First-principles data

| Formula | Case | Method | Remark | Result |
|---|---|---|---|---|
| Re at the Σ5 (210)[001] symmetric tilt grain boundary in fcc Cu | one solute atom per 0.86 nm² | RPBE | only its sign in r2SCAN was checked against measurements | Rice-Wang change in work of separation per solute atom, solute at its most stable site on either fracture surface (negative if embrittling) -0.30 eV |
| single Ta atom adsorbed on the Ru(0001) surface at a biaxial tensile strain of 1.5% | - | DFT (PBEsol) | the same calculation in r2SCAN+rVV10 missed its lab check on metal adatoms | atomic adsorption energy with respect to the isolated atom (negative means binding) -8.747 eV |
| second TS of Ga-O bond breaking in the Ga-silicate model cluster Ga(OH)2(H2O)-OSi(OH)3 by H3PO4 in aqueous solution | 3 further explicit waters, etchant at 1 mol/L, a path on which the metal first binds the new group; at this point: H transfer | B3LYP-D4/C-PCM | - | d(Ga–O) for the bond to the leaving group 1.843 Å; unsigned wavenumber of the imaginary mode 499 cm^-1 |
| reaction NiH(tmeda)Cl* + H* → Ni(tmeda)Cl* + H2* on Al-terminated Ni2Al3(10-11) | tmeda: tetramethylethylenediamine | rev-vdW-DF2 | this method puts whole depositions too far uphill | reaction energy for separately adsorbed reactants and products 0.78 eV |
| wet-etch step in which HF2⁻(aq) cleaves the Si-Si bond of SiF3-SiF3 (cluster model of Si) | plus 3 explicit H2O, etchant conc. 1 M, proceeding associatively | r2SCAN-D4/SMD//B3LYP-D4 | this method missed its lab check; no saddle was found, so a constrained structure stands in for it | relative Gibbs energy of TS1 (Si-F formation, 25 °C, separated reactants taken as zero) -19.0 kJ/mol |
| β-Si3N4 | Al on the Si site complexed with Al on the Si site, lowest-energy configuration for each charge state | HSE06 hybrid DFT | the supercell may bias an open shell's anisotropy; not checked against measurements | change in defect formation energy at -1.5% volumetric strain under hydrostatic deformation, charge state -1, Fermi level at the VBM 230 meV; change in defect formation energy at +1.5% volumetric strain under hydrostatic deformation, charge state -1, Fermi level at the VBM -230 meV; strain-induced shift in formation energy under -2% in-plane biaxial strain on (001), q = -1, EF = E_VBM 470 meV; strain-induced shift in formation energy under +2% in-plane biaxial strain on (001), q = -1, EF = E_VBM -533 meV; ΔE_form (-1% strain, uniaxial stress ∥ [100], q = -1, EF at VBM, most stable orientation) 53 meV; ΔE_form (+1% strain, uniaxial stress ∥ [100], q = -1, EF at VBM, most stable orientation) -103 meV |
| shorted SrVO3(001)/PbZr0.5Ti0.5O3(001)/SrVO3(001) MFM stack (tetragonal P4mm ferroelectric, SrO electrode termination) | 17 cation planes thick, ending in (Zr,Ti)O2, ordered alloy, cubic perovskite SrVO3 strained to fit the film, abrupt single-domain model, planes counted from the interface that the polarization points away from | r2SCAN+rVV10 | not checked against measurements | plane-resolved DOS at E = EF in cation plane no. 13 0.0012 per eV per cation; plane-resolved DOS at E = EF in cation plane no. 14 0.0049 per eV per cation; plane-resolved DOS at E = EF in cation plane no. 15 0.16 per eV per cation; plane-resolved DOS at E = EF in cation plane no. 16 0.012 per eV per cation; plane-resolved DOS at E = EF in cation plane no. 17 0.32 per eV per cation |
| bare Rh(111) | O atom (in OH; bonded to H, and to 3 Rh of the surface) of the adsorbed product of the step H2O → OH* + H* (H2O dissociates at a bond to H), coverage 1.01 per nm² | RPBE ΔSCF on r2SCAN+rVV10 geometries | not checked against measurements; the product may have lower forms | work-function-corrected O 1s binding energy shift vs. O with 2 bonded H neighbours in H2O vapour (Φ of the adsorbate-free surface added) -3.69 eV |